Computed values

Within PET-OMat-S (machine-learned potential), a neutral Ba vacancy in Ba6Pt2Au (space group P-31m) (27-atom cell, from the pure elements) is found to have a formation enthalpy of 1.82 eV.

Mg2Hg2Zn3CdS8 (space group Pm) was studied in HSE, where its mean atomic volume equals 22.7 Å3/atom.

Within MACE-MPA-0 (machine-learned potential), CoNi2Te2 (space group Ibam, orthorhombic) (remark: without LO-TO splitting) is found to have a top zone-centre optical mode of 286 cm-1.

Within r²SCAN, a Zn dopant on a Cu site in AgCuO2 (space group P63/mmc, hexagonal) (site fraction 1/8) is found to have a near-Fermi-level density of states (DOS, window half-width ≈ 0.4 eV) of 0.281 states/eV per atom, a spin polarisation near the Fermi level of 28.28 %, a net spin magnetization integrated over the cell of 13.95 μB and a highest spin moment of any atom of 0.977 μB.

Within optB88-vdW, a neutral S antisite on the Mo site (site 1 of 2) in Ta2Mo2S3Se5 (space group P3m1, trigonal) (36-atom supercell, referenced to the pure elements) (remark: doubtful: it includes the strain energy of another functional's geometry) is found to have a formation enthalpy of 5.13 eV.

Within DFT-LDA, a neutral Sb antisite on the Te site (next to 3 Bi) in Bi2Sb2SeTe5 (space group C2/m, monoclinic) (40-atom supercell, referenced to the pure elements) is found to have a formation enthalpy of 0.74 eV.

Within HSE, Bi substituting for Mo in A15 Mo3Al (space group Pm-3n) (16.7% Bi) is found to have a near-Fermi-level density of states (DOS, window half-width ≈ 0.4 eV) of 0.553 states/eV per atom.

Within HSE, Cd2Hg2ZnS5 (space group I-4m2, tetragonal) is found to have a computed bandgap energy of 1.47 eV.

Within rVV10, a Fe dopant on a Ge site in orthorhombic copper metagermanate (space group Pmma, orthorhombic) (site fraction 1/6) (remark: not the ground state) is found to have a computed energy gap between occupied and unoccupied states of 0.157 eV.

Cs2ZnCl5 (space group P4/mmm, tetragonal) was studied in DFT-LDA, where its near-Fermi-level density of states (DOS, window half-width ≈ 0.4 eV) equals 0.831 states/eV per atom.

Within PET-MAD-S 1.6 (machine-learned potential), Ba4SbAsH2 (space group Imma, orthorhombic) is found to have a bulk modulus B0 of 33 GPa.

A neutral In vacancy (site 3 of 4) in ScIn4AlN6 (space group C2) (36-atom cell) was studied in HSE, where its computed largest energy gap near the Fermi level equals 1.085 eV, its computed energy gap between occupied and unoccupied states equals 1.085 eV, its net spin magnetization integrated over the cell equals 3 μB and its highest spin moment of any atom equals 0.587 μB.

Within revTPSS, K2SiAsP (space group Ima2) is found to have a me* of 0.76 mₑ.

The (100) surface of NiAu2In (space group I4/mmm) (8.1 Å film) was studied in r²SCAN, where its mean distance to the closest neighbouring atom equals 2.714 Å, its slab thickness between the outermost nuclei equals 7.004 Å and its shortest interatomic distance d_min equals 2.575 Å.

Within GGA-PBEsol, Au substituting for Rh in IrRh3 (space group Pm-3m) (1 in 24) is found to have a near-Fermi-level density of states (DOS, window half-width ≈ 0.4 eV) of 1.251 states/eV per atom.

Measurements on bulk As2Se3 (phase not stated) find a smallest direct gap of 2.2 eV (single crystal, optical absorption and photoconduction). A sheet of As2Se3 (space group P-3m1) (1 layer) was studied in DFT-LDA, where its computed minimum vertical band gap equals 1.055 eV.